crystal  symmetry  functional  absorption of a small sphere in water (400 to 700 nm) [μm²/μm³]  absorption of a small sphere in water (700 to 1350 nm) [μm²/μm³]
orthorhombic La$_{2}$NiIr  Amm2  DFT (r2SCAN)  13  4.2